First-principles data

Cu on Ge's site in diamond-cubic Ge (space group Fd-3m) (in its lowest form at each charge) was studied in DFT-HSE06 (remark: the spin is unsure), where its elastic dipole P at charge 0, with Pij = P δij (positive for expansion of the host) equals -1.1 eV.

Within DD-r²SCAN, the point defect Li_{i} in silicon (in its lowest form at each charge) is found to have a principal value of the isotropic elastic dipole tensor, P, for q = +1 and EF = E_VBM (positive = expansive) of 3.9 eV.

Within RPBE, the point defect B_{i} in silver (in the lowest form on its migration path) (remark: a doubtful electronic state; the same calculation in PBEsol missed its lab check) is found to have a principal value of the isotropic elastic dipole tensor, P (positive = expansive) of 5.4 eV.

Within DFT-PBEsol, a vacancy of Rh in Rh (space group Fm-3m) (remark: this method missed its lab check) is found to have a principal value of the isotropic elastic dipole tensor, P (positive = expansive) of -8.9 eV.